DFT results

Si4Sn3Ge (P-43m), neutral H interstitial, 32-atom cell, from the pure elements by LAK (remark: doubtful: it includes the strain energy of another functional's geometry) => formation enthalpy 1.65 eV